DFT results

- ordered PdTe₀.₂₅Se₀.₂₅S₁.₅ (space group #1): PBE (remark: doubtful: it includes the strain energy of another functional's geometry) E_form -0.23 eV atom⁻¹
- ZrTaC₂ (space group #166): PBE density of states N(E) averaged over approximately E_F ± 0.4 eV 0.283 states/eV per atom
- WTi₃O₈ (space group #65): PBEsol+U maximum site-projected spin moment 0.706 Bohr magnetons
- ordered Cd₀.₅Hg₀.₅S (100) (space group #29), d_slab = 3.6 Å: HSE06@PBE calculated band gap 2.27 eV
- LiSbS₂ (001) (space group #15), d_slab = 8.2 Å: PBE+D3(BJ) electron affinity (EA) 3.88 eV
- ordered In₀.₂₅Ga₀.₂₅Al₀.₅N (space group #111), zinc-for-aluminum substitution, substitution level 1/8: r2SCAN lattice parameter a 4.579 Å, lattice parameter c 4.558 Å, average of the 4 shortest interatomic distances from the doping site 2.041 Å, lattice volume change on a per-atom basis 0.951 %
- Fe₃Co₂Ni (100) (space group #65), d_slab = 7.6 Å: PBEsol average nearest-neighbour interatomic distance 2.402 Å, vertical distance between the film's topmost and bottommost nuclei 5.896 Å, shortest interatomic distance 2.364 Å
- Li₂VAlO₄ (100) (space group #59), d_slab = 10.1 Å: PBEsol maximum site-projected spin moment 1.395 Bohr magnetons
- ordered Ge₀.₃₇₅Sn₀.₂₅Si₀.₃₇₅ (space group #8): PBEsol avg. distance from Si to its 4 NNs 2.466 Å, avg. distance from Sn to its 4 NNs 2.603 Å
- TaAl₃, slab cut parallel to the (100) plane, around 8 Å in thickness: PBE density of states N(E) averaged over approximately E_F ± 0.2 eV 0.522 states/eV per atom
- W2GeSi (space group P-6m2), (11-20) surface, 6.3 Å film: PBE density of states N(E) averaged over approximately E_F ± 0.2 eV 0.436 states/eV per atom
- TiMo, slab cut parallel to the (010) plane, approx. thickness: 9 Å, orientation: {110} (parent cubic basis), substitution: Nb for outermost Ti: LDA calculated band gap 0.00 eV
- InGaS2 (space group Pmn21), (100) surface, 7.5 Å film: HSE06@PBE calculated minimum direct energy gap 2.218 eV
- Pb₃STe₂ (101̄0) (space group #164), d_slab = 7.8 Å: PBE ionization potential (IP) 4.63 eV
- cubic Mg₂Ge: PET-OMAD-S (machine-learned potential) E_form -0.29 eV atom⁻¹ [measured: formation enthalpy -115.2 kJ/mol (cubic, 298 K)]
- ordered GaTe₀.₂₅Se₀.₂₅S₀.₅ (space group #156), neutral gallium antisite on the tellurium site, 32-atom host supercell: PBE+D3(BJ) average outward movement of the atoms coordinating the defect site -0.227 Å, maximum host-atom displacement 0.312 Å